First-principles data

Hf2Mo2C3 in R-3m was studied in DFT (r2SCAN), where its net moment equals 0.00 μB per atom. Within r2SCAN+U, F6Li2V in #136 (remark: the magnetic order is undecided) is found to have a net moment of 0.11 μB per atom. Within DFT (r2SCAN), Mn2NbNiP2 in #26 is found to have a net moment of 0.56 μB per atom. Os2ScSi2 in #139 was studied in DFT (r2SCAN), where its net moment equals 0.00 μB per atom. Within DFT (r2SCAN), GaGdSn2 in #123 is found to have a net moment of 0.00 μB per atom. Within hybrid DFT (HSE06), CaMn2O6Sn in #146 is found to have a net moment of 0.00 μB per atom. Ge3P4 in #215 was studied in DFT (r2SCAN), where its net moment equals 0.00 μB per atom. SbSnTi in #70 was studied in DFT-PBEsol, where its net moment equals 0.00 μB per atom. Within r2SCAN+rVV10, Cs3F6Tb in #225 (remark: 4f moments left out) is found to have a net moment of 0.00 μB per atom. Within DFT (r2SCAN), Cd3KRh in #74 is found to have a net moment of 0.00 μB per atom. HfTe in #129 was studied in optB86b-vdW, where its net moment equals 0.00 μB per atom. AlHfZn in #74 was studied in OFR2, where its net moment equals 0.00 μB per atom.